| Compound | Space group | Case | Method | Remark | Result |
|---|---|---|---|---|---|
| elemental silicon-I | - | platinum–bismuth complex (Pt_Si–Bi_Si) | HSE | - | binding energy (Bi_Si^1+ + Pt_Si^0 ⇌ (Bi_Si-Pt_Si)^1+, energy released on pairing) 0.11 eV; binding energy (Bi_Si^1+ + Pt_Si^1- ⇌ (Bi_Si-Pt_Si)^0, energy released on pairing) 0.45 eV |
| chalcopyrite AGS(101) slab | I-42d, #122 | outermost layer Ag, subsurface S, from the bulk band edges | r²SCAN | - | ionization potential (IP) 5.76 eV |
| Al17O21N3 | P1 | interstitial N | r2SCAN with HSE06 band edges | further charges may be stable | (0/1-) level relative to the valence band maximum 3.38 eV; (0/1-) level's depth below the conduction band minimum 2.48 eV; (1-/3-) level relative to the valence band maximum 3.90 eV; (1-/3-) level's depth below the conduction band minimum 1.97 eV |
| triclinic Rb4CuSi2O7(01-1) slab | P-1, #2 | outermost layer O, subsurface Rb | r²SCAN | - | theoretical surface band gap 1.69 eV |
| monoclinic Pb2HgO2I2 | C2/m, #12 | - | r2SCAN+rVV10 | - | exfoliation energy (E_exf) 24.9 meV/Å²; per-atom exfoliation energy 88 meV/atom; single-layer ionisation potential 6.04 eV |
| monoclinic ZrSi2O6 | C2/c, #15 | silicon vacancy | r2SCAN with HSE06 band edges | further charges may be stable | (3+/2+) level relative to the valence band maximum 0.65 eV; (3+/2+) level's depth below the conduction band minimum 6.13 eV; (2+/1+) level relative to the valence band maximum 1.51 eV; (2+/1+) level's depth below the conduction band minimum 5.27 eV; (1+/0) level relative to the valence band maximum 2.50 eV; (1+/0) level's depth below the conduction band minimum 4.28 eV |
| tetragonal MgZn2BeO4(101) slab | I-42m, #121 | outermost layer a half layer of Be, subsurface O | r²SCAN | - | theoretical surface band gap 2.53 eV |
| Mo0.487W0.513S2 | R3m, #160 | random solid solution | r2SCAN+rVV10 | - | mixing energy -1.6 meV/atom; regular solution parameter Ω -0.020 eV per shared site; mass density 6.28 g cm⁻³; V/V_Vegard − 1 0.1 % |